Calculated properties

Q: What does r2SCAN+rVV10 give for the rubidium sodium plutonium sulfide RbNaPuS3 (space group P21/m)?
A: The μ_0M_s is 0.29 T.

Q: What does r²SCAN give for Ce3Ir2B2N3 (space group I4/mmm)?
A: The μ_0M_s is 0.20 T and the spin polarisation at the Fermi level is 58 %.

Q: What does r2SCAN+rVV10 give for the cobalt titanium telluride CoTi4Te8 (space group C2/m)?
A: The μ_0M_s is 0.063 T and the spin polarisation at the Fermi level is -5 %.

Task: estimate the r²SCAN result for KPuO(AsO4) (space group C2/c).
Answer: μ_0M_s 0.36 T

Q: What does r2SCAN+rVV10 give for the cesium cerium titanium sulfide Cs2Ce2TiS6 (space group C2/m)?
A: The μ_0M_s is 0.070 T and the spin polarisation at the Fermi level is 100 %.

Q: What does r2SCAN+U give for the strontium europium manganese oxide SrEuMnO4 (space group I4mm)?
A: The μ_0M_s is 0.39 T and the spin polarisation at the Fermi level is 88 %.

Task: estimate the r2SCAN+U result for Rb2UBr5F (space group Cm).
Answer: μ_0M_s 0.072 T

Task: estimate the r²SCAN result for the sodium palladium aluminum fluoride NaPdAlF6 (space group P-31c).
Answer: μ_0M_s 0.21 T

Q: What does r²SCAN give for Mn3Pd2Au6 intermetallic (space group C2/m)?
A: The μ_0M_s is 0.82 T and the spin polarisation at the Fermi level is 2 %.

Q: What does r2SCAN+U give for BaMn3(BO3)4 (space group R32)?
A: The μ_0M_s is 0.61 T and the spin polarisation at the Fermi level is 100 %.

Task: estimate the r²SCAN result for Ni5Cu2Al intermetallic (space group Pbam).
Answer: μ_0M_s 0.15 T and spin polarisation at the Fermi level -25 %

Task: estimate the r²SCAN result for the cesium rubidium cadmium fluoride Cs3RbCd2F9 (space group P-3m1).
Answer: μ_0M_s 0.039 T and spin polarisation at the Fermi level -100 %

Q: What does r²SCAN give for CaLaYAg (space group P4mm)?
A: The μ_0M_s is 0.002 T and the spin polarisation at the Fermi level is 3 %.

Task: estimate the r²SCAN result for the barium gallium plutonium oxide Ba3GaPu2O9 (space group P-3m1).
Answer: μ_0M_s 0.36 T and spin polarisation at the Fermi level 100 %

Q: What does r²SCAN give for the barium gadolinium zirconium oxide Ba2GdZrO6 (space group C2/m)?
A: The μ_0M_s is 0.44 T and the spin polarisation at the Fermi level is 100 %.

Q: What does r2SCAN+rVV10 give for the cesium thallium niobium chloride CsTlNbCl6 (space group C2/c)?
A: The μ_0M_s is 0.040 T.